First-principles data

| compound | space group | case | functional | remark | result |
|---|---|---|---|---|---|
| trigonal Ta<sub>4</sub>V<sub>2</sub>C<sub>3</sub> | P3m1, No. 156 | neutral C monovacancy (site 2 of 3), 36-atom cell | MS-B86bl | - | mean density of states in a window of roughly ±0.4 eV centred on E<sub>F</sub> 0.534 states/eV per atom |
| rhombohedral InSb<sub>3</sub>SeTe<sub>5</sub> | R3m, No. 160 | - | rev-vdW-DF2 | - | mean density of states in a window of roughly ±0.4 eV centred on E<sub>F</sub> 0.176 states/eV per atom |
| Au3Cu | Pm-3m | Lu substituting for Au, 1 in 24 | r2SCAN+SOC | - | mean density of states in a window of roughly ±0.4 eV centred on E<sub>F</sub> 0.315 states/eV per atom |
| trigonal FeZn<sub>2</sub>Al<sub>6</sub> | P31m, No. 157 | - | HSEsol | - | mean density of states in a window of roughly ±0.4 eV centred on E<sub>F</sub> 0.298 states/eV per atom |
| Mg7CuO8 | P4/mmm | neutral Mg vacancy (site 1 of 4), 32-atom cell | r2SCAN | doubtful: a missing or small moment may come from starting with too little spin, or none | mean density of states in a window of roughly ±0.4 eV centred on E<sub>F</sub> 0.036 states/eV per atom |
| orthorhombic Ti<sub>4</sub>GaN<sub>2</sub> | Cmcm, No. 63 | Al substituting for Ga, 1 in 6 | PBEsol | - | mean density of states in a window of roughly ±0.4 eV centred on E<sub>F</sub> 0.461 states/eV per atom |
| rhombohedral Sc<sub>6</sub>NbO<sub>12</sub> | R-3, No. 148 | neutral Sc monovacancy, 38-atom cell | r2SCAN | - | mean density of states in a window of roughly ±0.4 eV centred on E<sub>F</sub> 0.337 states/eV per atom |
| UPd₂Si₂ | Fmmm | Pd-site In (InPd), 1 in every 12 substituted | PBEsol | - | mean density of states in a window of roughly ±0.4 eV centred on E<sub>F</sub> 1.436 states/eV per atom; net μ<sub>spin</sub> per cell 0.000 μ_B; highest spin moment of any atom 1.962 μ_B |
| tetragonal Sr<sub>2</sub>Pd<sub>4</sub>CuSn<sub>3</sub> | P-4m2, No. 115 | Pt substituting for Pd (site 1 of 3), 1 in 16 | PBEsol | - | mean density of states in a window of roughly ±0.4 eV centred on E<sub>F</sub> 0.517 states/eV per atom |
| hexagonal La<sub>3</sub>Co<sub>3</sub>Sb | P6<sub>3</sub>/m, No. 176 | Bi substituting for Sb, 1 in 4 | PBEsol | - | mean density of states in a window of roughly ±0.4 eV centred on E<sub>F</sub> 1.190 states/eV per atom; spin polarization ratio near the Fermi energy -40.44 %; net μ<sub>spin</sub> per cell 8.237 μ_B; highest spin moment of any atom 1.002 μ_B |
| tetragonal LaIr<sub>2</sub>Ge | I4<sub>1</sub>/amd, No. 141 | neutral La monovacancy, 32-atom cell | PBEsol | - | mean density of states in a window of roughly ±0.4 eV centred on E<sub>F</sub> 0.498 states/eV per atom |
| SrPt2Zn3 | P6/mmm | neutral O interstitial, 36-atom cell | PBEsol | - | mean density of states in a window of roughly ±0.4 eV centred on E<sub>F</sub> 0.330 states/eV per atom |
| monoclinic Y<sub>4</sub>RhNi | C2/c, No. 15 | - | r2SCAN+rVV10 | - | mean density of states in a window of roughly ±0.4 eV centred on E<sub>F</sub> 0.975 states/eV per atom |
| orthorhombic Sn<sub>3</sub>Ge<sub>5</sub> | Pmm2, No. 25 | Bi substituting for Sn (site 1 of 3), 1 in 12 | vdW-DF2 | - | mean density of states in a window of roughly ±0.4 eV centred on E<sub>F</sub> 0.171 states/eV per atom |
| anti-CdI2-type dititanium oxide | - | As substituting for Ti, 1 in 18 | OFR2 | - | mean density of states in a window of roughly ±0.4 eV centred on E<sub>F</sub> 0.486 states/eV per atom |
| hexagonal Ta<sub>2</sub>CN | P-6m2, No. 187 | - | HSEsol | - | mean density of states in a window of roughly ±0.4 eV centred on E<sub>F</sub> 0.390 states/eV per atom |
| orthorhombic CaTi<sub>2</sub>O<sub>4</sub> | Cmcm, No. 63 | - | GFN1-xTB (tight binding) | - | mean density of states in a window of roughly ±0.4 eV centred on E<sub>F</sub> 0.851 states/eV per atom |
| Y3Co2Al9 | Immm | - | PBEsol | - | mean density of states in a window of roughly ±0.4 eV centred on E<sub>F</sub> 0.426 states/eV per atom |
| Ge3SiC | Cm | - | r2SCAN+D3(BJ)-ATM | - | mean density of states in a window of roughly ±0.4 eV centred on E<sub>F</sub> 0.043 states/eV per atom |
| orthorhombic BaHg<sub>2</sub> | Imma, No. 74 | neutral Ba monovacancy, 24-atom cell | HSE06 | - | mean density of states in a window of roughly ±0.4 eV centred on E<sub>F</sub> 0.678 states/eV per atom |
| Fe13Ge3 | Pm-3m | Li substituting for Fe (site 2 of 4), 1 in 26 | PBEsol | - | mean density of states in a window of roughly ±0.4 eV centred on E<sub>F</sub> 0.961 states/eV per atom; spin polarization ratio near the Fermi energy -6.71 %; net μ<sub>spin</sub> per cell 47.44 μ_B; highest spin moment of any atom 2.449 μ_B |
| rhombohedral Sc<sub>4</sub>RuCu<sub>2</sub>Zn | R-3m, No. 166 | neutral Ru monovacancy, 32-atom cell | HSE06 | - | mean density of states in a window of roughly ±0.4 eV centred on E<sub>F</sub> 0.545 states/eV per atom |
| tetragonal FeRhNi<sub>2</sub> | P4/mmm, No. 123 | Cu substituting for Fe, 25% Cu | r2SCAN-L | - | mean density of states in a window of roughly ±0.4 eV centred on E<sub>F</sub> 1.006 states/eV per atom; spin polarization ratio near the Fermi energy -20.63 %; net μ<sub>spin</sub> per cell 16.27 μ_B; highest spin moment of any atom 2.912 μ_B |
| beta-Mn-type Mo<sub>3</sub>Al<sub>2</sub>C | - | Cr substituting for Mo, 1 in 12 | HSE06 | - | mean density of states in a window of roughly ±0.4 eV centred on E<sub>F</sub> 0.408 states/eV per atom; spin polarization ratio near the Fermi energy 4.90 %; net μ<sub>spin</sub> per cell 3.05 μ_B; highest spin moment of any atom 2.660 μ_B |